Computed values

SiO2(101) (α-cristobalite, 4.9 single Si-OH/nm²), ordered monolayer of the aminosilane C16H37NSi (O-H* + R-SiMe2(NMe2) → O-SiMe2R* + HNMe2, R = dodecyl), areal density 2.45 nm⁻², 2-molecule supercell by optB88-vdW on rev-vdW-DF2 geometries (remark: not checked against measurements) -> ΔE_rxn per molecule (vs uncoated surface + gas, negative if favourable) -2.05 eV
amorphous InGaZnO4 with a low mass density of 5.53 g cm⁻³, In atom (bonded to 6 O; 3.64 Å from the defect) at interstitial H (charge -1; as H on metal; nearest metals Zn at 1.7 Å, In at 1.9 Å, Zn at 3.0 Å, Ga at 3.3 Å and Ga at 3.5 Å) by r²SCAN (remark: not checked against measurements; a learned potential made the glass; usually not the lowest form at this charge; without the cell's charged background, about 0.2 eV higher per unit of positive charge; with the core hole its sign may differ) -> initial-state indium 1s core-electron binding energy minus its mean value in the film without defects 0.00 eV, defect-induced initial-state shift in the In 1s binding energy of the same atom -0.13 eV
monoclinic hafnium dioxide, point defect Hf_i, charge 0, atom: O with 4 Hf at 2.08 to 2.30 Å, 3.2 Å from the defect by HSE06 ΔSCF on r2SCAN geometries (remark: such values missed their lab check) -> O 1s binding energy shift with respect to the corresponding site in the pristine bulk -0.47 eV, O 1s core-level binding energy shift relative to the average over O sites in the perfect crystal -0.21 eV
bare Ru(0001), (tert-butylimido)tris(dimethylamido)tantalum adsorbed on a full inhibitor layer of aniline (bound by aniline → C6H6N* + ½ H2; 1.9 per nm²), less one molecule per cell,, 1.57 nm² cell, gas at 10 Pa by transition-state theory on r2SCAN+rVV10 (remark: not checked against measurements; with estimated vibrations) -> log10 of the equilibrium fractional coverage by the intact molecule at 250 °C, ignoring reactions 0.0
hydrogen-covered silicon (001)-2×1 surface with its in-plane lattice parameter changed by −1.5%, reaction C (second layer) + Si (top layer) → C (top layer) + Si (second layer) (direct exchange between the top two layers; the two bonded atoms swap places directly, with no adatom or vacancy to help), A = 2.29 nm² per surface cell by transition-state theory on HSE06-D3(BJ)//r2SCAN+rVV10 (remark: not checked against measurements; a spin crossing wasn't calculated; a structure isn't fully relaxed; its electronic state is in doubt) -> log₁₀ of the first-order rate constant for barrier crossing at 400 °C, in s⁻¹ -9.7, log₁₀ of the first-order rate constant for barrier crossing at 600 °C, in s⁻¹ -4.3, log₁₀ of the first-order rate constant for barrier crossing at 800 °C, in s⁻¹ -0.9, log₁₀ of the first-order rate constant for barrier crossing at 1000 °C, in s⁻¹ 1.4
CHNH2(ads) → CHNH(ads) + H(ads) on Al3Sc(111) with mixed Al/Sc termination by r2SCAN+rVV10//rev-vdW-DF2 (remark: not checked against measurements) -> ΔrE for separately adsorbed species -0.23 eV
tetragonal (P42/nmc) ZrO2 with Al on 6.25% of the cation sites and Ta on 6.25% of the cation sites, clamped to the polar phase's (001) plane at +2% biaxial strain, in its own lowest orientation, one quasi-random Zr28Al2Ta2O64 cell by r2SCAN+rVV10 (remark: not checked against measurements; the tetragonal cell is distorted, and is tetragonal only on average) -> orientationally averaged ε∞ 4.89
amorphous In-Ga-Zn-O (In:Ga:Zn = 1:3:6), O atom (bonded to 1 In, 1 Ga and 2 Zn; 3.67 Å from the defect) at an O vacancy (charge +2; the missing O was bonded to 2 Ga and 1 Zn; nearest metals Ga at 1.8 Å, Zn at 2.0 Å, Ga at 2.7 Å, Zn at 3.0 Å and Zn at 3.5 Å) by r²SCAN (remark: such values missed their lab check; a learned potential made the glass; includes a lasting rearrangement of the glass) -> ¹⁷O QCC (C_Q) 2.19 MHz, EFG asymmetry parameter η 0.55